When H* + Ta(CH3)Br4* → CH4* + TaBr4* on Al-terminated Al3Ta(110) is calculated with optB88-vdW//rev-vdW-DF2 (remark: the same calculation in rev-vdW-DF2 missed its lab check; a lower minimum lies just before the saddle), the reaction barrier referenced to the separately adsorbed reactants is 0.51 eV.

When an ordered monolayer of the silanetriol C18H40O3Si (O-H* + R-Si(OH)3 → O-Si(OH)2R* + H2O, R = octadecyl) on 4H-SiC(0001), with one OH on each top Si atom (4.88 molecules per square nanometre, with 2 in the computational cell) is calculated with r2SCAN+rVV10 on rev-vdW-DF2 geometries (remark: this kind of calculation missed its lab check; on the hexagonally stacked one of this polytype's two terraces; such changes were mostly too negative; the silanes aren't cross-linked), the surface-dipole contribution to the work function change on coating (vacuum-level step, no band bending) is 0.91 eV.